DFT (LDA) run on trigonal zirconium palladium oxide ZrPd2O6 in No. 162 (remark: doubtful) finished: effective mass of electrons = 0.81 m_e
MACE-MPA-0 (machine-learned potential) run on rhombohedral manganese iron gallium sulfide Mn2Fe3GaS8 in No. 166 finished: Hill-averaged shear modulus GH = 32.47 GPa, VRH-averaged elastic modulus E = 81.83 GPa, C11 = 91.93 GPa, C12 = 32.88 GPa, C13 = 34.47 GPa, C33 = 130.5 GPa
MS-B86bl run on monoclinic MgSnP2O8 in No. 12, -0.5% equibiaxial strain in (010) finished: calculated min. direct gap = 3.607 eV
rev-vdW-DF2 run on monoclinic PNO2F6 in No. 12, -1% equibiaxial strain in (001) (remark: doubtful) finished: directionally averaged hole effective mass (harmonic mean) = 8.972 m_e
SOGGA run on NbCu3 in I4/mmm finished: DOS within ~0.2 eV of EF = 0.363 states/eV per atom, average Fermi velocity = 4.105 10⁵ m/s
DFT-r2SCAN run on cubic Al in No. 223 finished: volumetric mass density = 2.739 g/cm^3, mean nearest-neighbour (NN) spacing = 2.613 Å, unit-cell parameter a = 5.077 Å, avg. 1NN shell distance (Al site) = 2.925 Å; vs measured: Al (phase not stated): density = 2.7 g/cm³ (4.2 K, 99.7% purity)
PBEsol+DMFT run on tetragonal Fe3GeO4 in No. 121, at p = 1.5 GPa (remark: not the ground state) finished: largest local d moment surviving at long times in the paramagnet = 3.795 μB, largest instantaneous d-shell magnetic moment = 3.828 μB
DFT-r2SCAN run on Zn3PdGa2Al3 in P-62m (remark: doubtful) finished: DOS within ~0.2 eV of EF = 0.306 states/eV per atom